Calculated properties

## AmBiBa2O6 [C2/m, monoclinic]
DFT-r2SCAN results
electrons per atom (filled shells, Am 6d): 1.6
band centre from the valence band top (filled shells, Am 6d): -3.53 eV
electrons per atom (filled shells, Am 5f): 5.9
band centre from the valence band top (filled shells, Am 5f): -1.30 eV
electrons per atom (filled shells, O 2p): 4.9
band centre from the valence band top (filled shells, O 2p): -2.69 eV

## Ru5Nb4Mg [P4/mmm, tetragonal]
DFT-r2SCAN results
interband ε2 (3 eV): 28
interband ε2 (5 eV): 16

## Cs2CeCu3F12 [R-3m]
r2SCAN+U results
formation energy: -2.75 eV per atom

## MoUO5 [Pcca, orthorhombic]
r2SCAN+U results
elastic constant (C11): 316 GPa
elastic constant (C12): 62.8 GPa
elastic constant (C13): 130 GPa
elastic constant (C22): 348 GPa
elastic constant (C23): 56.2 GPa
elastic constant (C33): 319 GPa